rhombohedral KInBr₃ [#146] was studied in GW (G0W0@r²SCAN), where its computed direct band gap equals 3.834 eV.
orthorhombic AuS₂TaO₇ [#63] (on the lattice of AgS2TaO7) was studied in r²SCAN+D3(BJ), where its mean nearest-neighbour distance equals 1.688 angstrom and its ⟨d⟩ from the Au site to its 4 NNs equals 2.426 angstrom.
Within r2SCAN meta-GGA, orthorhombic Si₂N₂O [#36] (+2.4% shear strain between [100] and [010]) is found to have a conduction-band effective mass of 0.46 m_e.
Within mBEEF, orthorhombic La₂Al [#62] is found to have an atomic volume of 30.1 Å³ per atom.
Within PET-MAD-S 1.6 (machine-learned potential), orthorhombic Ti₁₅In₆Bi₂As [#69] is found to have an atomic volume of 18.4 Å³ per atom.
Within EV93, InAlCl6 [C2] is found to have an optical extinction coefficient at a wavelength of 193 nm of 0.260 and a n∞ (orientational average) of 1.712.
triclinic Sc₂Si₄O₁₁ [#2] (-1.6% uniaxial strain along [100]) was studied in rev-vdW-DF2, where its atomic volume equals 14.5 Å³ per atom.
orthorhombic Lu₄AsTe₃ [#65] (at 1 GPa) was studied in MS-B86bl, where its mean density of states in a window of roughly ±0.2 eV centred on EF equals 0.379 states/eV per atom.